First-principles data

r²SCAN+rVV10 predicts that wurtzite ZnS containing 4.17 at.% cadmium relative to total cations (relaxed lattice parameters and positions (zero stress), one Zn46Cd2S48 SQS, no configurational averaging) has a mean Zn charge state from Bader partitioning, positive for electron loss of 0.97 e, a mean Cd charge state from Bader partitioning, positive for electron loss of 0.93 e and a mean S charge state from Bader partitioning, positive for electron loss of -0.97 e.

r²SCAN+rVV10 predicts that wurtzite ZnO with Ge on 2.08% of the cation sites and compensating vacancies on 2.08% of the cation sites (stress-free, one quasi-random Zn46GeO48 cell) has a mean Zn charge state from Bader partitioning, positive for electron loss of 1.29 e, a mean Ge charge state from Bader partitioning, positive for electron loss of 2.43 e and a mean O charge state from Bader partitioning, positive for electron loss of -1.29 e.